Q: What does RPBE//rev-vdW-DF2 give for the dissociation of SiH2Cl2* into SiH2Cl* and Cl* on the Si-terminated Mo3Si(110) surface precovered with 8.9 Si atoms/nm² (A = 1.35 nm²) (remark: it binds differently on the clean surface)?
A: The transition-state destabilization relative to the clean surface, both energies referenced to the gas (positive = less stable) is 1.37 eV.

Task: estimate the PBEsol on r²SCAN geometries result for Ta on W's site in amorphous W64B20N16 (mean over sites) (remark: not checked against measurements; a learned potential made the glass; sites were chosen for an easy hop of the host's atom).
Answer: binding energy of the solute–V_W pair at neighbouring sites (positive = bound) 0.38 eV, activation barrier for a jump into an adjacent vacant W site 0.51 eV and vacancy-assisted diffusion activation energy measured from the W self-diffusion value (difference of migration barriers, less the binding to the vacancy) -0.62 eV